Computed values

At the r2SCAN+rVV10 level, the reaction HfCp(NMe2)3 → C11H22HfN3* + H* (by C-H scission; HfCp(NMe2)3 = (cyclopentadienyl)tris(dimethylamido)hafnium) at a full inhibitor layer of pyrrole (bound by pyrrole → C4H4N* + ½ H2; 4.7 per nm²) on clean W(110) (slab cell with a surface area of 1.48 nm²) shows a Bader charge on the reacting W atom in the transition state of 0.48 e, a Bader charge on the reacting C atom in the transition state of 0.50 e and a Bader charge on the reacting H atom in the transition state of -0.23 e.